Computed values

kesterite Cu2ZnGeS4 (space group I-4, #82), point defect In_Cu (site 1 of 2), on 1 of 8 sublattice sites | MACE-MPA-0 (machine-learned potential) | energy of substitution: 1.0 eV
Ca3Mg2Cu2As4 (space group P-3m1, #164), point defect Bi_Ca (9-fold site), on 1 of 9 sublattice sites | PET-OMat-S (machine-learned potential) | energy of substitution: 3.2 eV